Simulation summary

According to LAK, a Cu dopant on a Pd site in rhombohedral BePdF₆ in R3̄ (1/4 substitution) (remark: doubtful: it includes the strain energy of another functional's geometry) has a substitution energy of 1.15 eV. According to r2SCAN, orthorhombic Na₄Ag₃AuTe₂Se₂ in Fmm2 (remark: doubtful: the cell and its end members may not have kept one structure) has an energy of mixing from Na2Ag2TeSe and Na2Au2TeSe in the P4mm structure of -4.169 meV/atom. At the PBEsol level, an atomically thin sheet of In₂SSe₂ (remark: doubtful) shows an ionization potential of 6.22 eV. According to r²SCAN+SOC, a Re dopant on a W site (next to 4 V and 4 W) in monoclinic NbVW₂ in P2/m (x_Re = 25%) has a density of states within about 0.4 eV of the Fermi level of 0.609 states/eV per atom. According to PBEsol, a (110)-oriented surface of tetragonal SiTe₂ in I4̄2d (thickness t = 6.7 Å) has a surface energy of 0.48 J/m². According to PBEsol+D3(BJ), tetragonal SnO₂ in I4/m has a calculated band gap of 1.82 eV. Experiment gives SnO2 (rutile, P42/mnm) a band gap of 3.7 eV (0 K). According to r2SCAN, a (0001)-oriented surface of rhombohedral VAlO₃ in R3̄ (thickness t = 18.2 Å) has a net moment of 0.40 μB per atom. At the PBE level, a Re dopant on a Nb site in C11b NbSi₂ (1/9 substitution) shows a density of states within about 0.4 eV of the Fermi level of 0.292 states/eV per atom.